## a-In-Zn-O (cation ratio In:Zn = 1:3), O atom (bonded to 2 In and 2 Zn at 2.02 to 2.31 Å), quenched structure 6, no defects
HSE06 on r2SCAN geometries results
remark: such values missed their lab check; a learned potential made the glass
electric quadrupole coupling constant C_Q of the O-17 nucleus: 3.96 MHz

## VN (P-6m2, no. 187), Bi diffusion by exchange with a vacancy, occupying the N lattice site, associated with a missing N atom
DFT (r2SCAN) results
remark: a structure wasn't relaxed in its final electronic state
Bader charge of Bi in the lowest-energy configuration: -0.46 e
magnetic moment of Bi in the lowest-energy state: 0 Bohr magnetons
ΔV_rel (ground state): 24.1 Å^3
d_min(Bi-V) in the lowest-energy configuration: 2.35 Å
d_min(Bi-N) in the lowest-energy configuration: 2.82 Å

## a-In-Zn-O (cation ratio In:Zn = 1:2), O atom (of those within 4 Å) whose 1s level changes most at an O vacancy holding one H (charge +1)
HSE06 on r2SCAN geometries results
remark: such values missed their lab check; a learned potential made the glass; some sites include a lasting rearrangement of the glass
site-averaged magnitude of C_Q for ¹⁷O (21 sites): 3.23 MHz
minimum magnitude of the ¹⁷O quadrupolar coupling constant C_Q over 21 sites: 1.20 MHz
¹⁷O C_Q magnitude (max of 21 sites): 5.90 MHz
¹⁷O NQCC (C_Q) magnitude scatter (1σ, N = 21 sites): 1.51 MHz
mean abs(C_Q) of ¹⁷O bonded to 2 In and 1 Zn (4 sites): 5.19 MHz
mean abs(C_Q) of ¹⁷O bonded to 2 In and 2 Zn (7 sites): 2.23 MHz

## gaseous Ta(CH3O)2(CH3)Cl2
ωB97X-D3(BJ) results
net dipole moment: 1.56 D

## 4H-SiC, H interstitial adjacent to Ga on the Si site, quasi-cubic Si site, spin moment 1 μB in charge state -1 and 0 μB in charge state -2
DD-r2SCAN results
remark: one charge is never the lowest (negative U); the pair isn't bound at some charges
charge-state transition level (1-/2-) referenced to the VBM: 1.75 eV
charge-state transition level (1-/2-) under the CBM: 1.75 eV

## reaction Co(iPr-amd)2(g) + 2/3 Si3H8(g) → CoSi2(s) + 4 CH3CCH(g) + 2 CH3CN(g) + 26/3 H2(g) + N2(g), iPr-amd: N,N'-diisopropylacetamidinate
ωB97M-V with measured sublimation enthalpies and rev-vdW-DF2's formation energy of the solid results
remark: this method missed its lab check
298 K reaction enthalpy: 9.15 eV

## monoclinic HfO2, O monovacancy adjacent to Mg on the Hf site, O site, CN = 3 (Hf), d_avg = 2.08 Å, M = 1 μB (q = +1), 0 μB (q = 0)
DFT (r2SCAN) results
remark: one charge is never the lowest (negative U); the host also self-traps holes; such energies were too low in their lab check
vertical hole photoionization energy of the defect in charge state +1: 1.32 eV

## pristine (10-10) facet of β-phase Si3N4, Cl atom (bonded to Si of the surface; one of 2 alike) of reacted ZrCl4 (split into Cl2Zr (on N and Si) and 2 × Cl (on Si)), coverage = 0.76/nm2
HSE06 ΔSCF on r2SCAN+rVV10 geometries results
remark: its lab check passed, but had no case like this; other products may be lower
binding energy E_b of the chlorine 2p3/2 level with respect to the vacuum level of the surface without adsorbates (calibrated to one measured line): 205.31 eV

## In_Hf point defect close to the interface of amorphous HfO2 on amorphous InGaZn4O7, d = 2.0 Å from interface 2 into a-HfO2, local coordination 8 × O
hybrid DFT (HSE06) results
remark: one site in one model; includes a wider rearrangement of the stack; not converged with the cell's size; this method missed its lab check
Fermi level above the amorphous InGaZn4O7 VBM at which charge states 0 and -1 have equal formation energy: 1.36 eV
E_c − E(0/-1), amorphous InGaZn4O7: 1.11 eV
Fermi level above the amorphous HfO2 VBM at which charge states 0 and -1 have equal formation energy: 1.32 eV
E_c − E(0/-1), amorphous HfO2: 4.23 eV

## bare Co(0001), C atom (in CH3; bonded to 3 H, and to 3 Co of the surface) of the adsorbed product of the step NMe2* → NMe* + CH3* (earlier: NMe2 is adsorbed alone), coverage 1.19 per nm²
PBEsol ΔSCF on r2SCAN+rVV10 geometries results
remark: not checked against measurements; the product may have lower forms
core-level C 1s binding-energy shift (relative to C bonded to 3 H and N in gaseous HNMe2, after adding the adsorbate-free surface's work function): -2.34 eV

## Al-terminated D0₂₃-ZrAl3(110) with adsorbed Al(CH3CH(CH2)CH3)Br2
detailed balance with unit sticking on rev-vdW-DF2 results
remark: this method missed its lab check on binding energies
log10 of the rate constant for desorption in s⁻¹ at 200 °C: -4.7
log10 of the rate constant for desorption in s⁻¹ at 300 °C: -0.8
log10 of the rate constant for desorption in s⁻¹ at 400 °C: 2.0

## clean monoclinic ZrO2(-111) slab, surface Zr atom (bonded to 6 O, and to Cl of the adsorbate; 1.3 Å below the adsorbate-free surface's top heavy atom) beside intact adsorbed AlMe2Cl, coverage = 0.75/nm2
r2SCAN ΔSCF on r2SCAN+rVV10 geometries results
remark: its lab check passed, but had no case like this; its calibration, in a metal, may not carry over; less sure for a transition metal in a compound
binding energy E_b of the zirconium 3d5/2 level with respect to the vacuum level of the surface without adsorbates (calibrated to one measured line): 186.82 eV